PBE run on TaSi₅C₅Sn (space group P3), [112̄0] axis strained uniaxially by -1.5% finished: unit-cell edge length c = 5.101 Å, density ρ = 5.600 g/cm^3, mean nearest-neighbour distance = 1.991 Å, shortest Ta–neighbor distance in the first coordination shell = 2.496 Å, longest Ta–X distance (X = first-shell neighbor) = 2.586 Å, average transverse strain = 0.459 %